Calculated properties

Within MACE-MPA-0 (machine-learned potential), BaCaH4Ge2O8 (No. 82) is found to have a highest zone-centre vibration of the computed cell of 1360 cm⁻¹.
Within GFN1-xTB (tight binding), ordered In0.25Ga0.75As (No. 156) (remark: doubtful: the cell and its end members may not have kept one structure) is found to have an energy of mixing from InAs and GaAs in the P63mc structure of -119.1 meV/atom.
Within rSCAN, sodium metasilicate (No. 36) is found to have a theoretical band gap of 4.54 eV.
A (110)-oriented film of tantalum carbide (≈8 Å thick, Ta → W substitution at the outermost Ta sites) was studied in PW91, where its density of states within about 0.2 eV of the Fermi level equals 0.569 states/eV per atom.